CdGa4P4Se (R3m, rhombohedral), +0.5% [0001] uniaxial strain by DFT (r2SCAN) => E_strained − E_unstrained 0.257 meV atom⁻¹, σ (uniaxial, tension positive) 0.763 GPa
NaLiZnPbSe4 (Pc, monoclinic) by DFT-PBEsol (remark: doubtful) => direction-averaged optical dielectric constant 7.454, directionally averaged long-wavelength refractive index 2.730
CaMg3Se4 (Cm), -1.2% uniaxial strain along [010] by DFT (r2SCAN) => ε(0) 6.8
Ta3In (P4/mmm) by DFT-PBEsol => volume per atom 18.4 Å³ per atom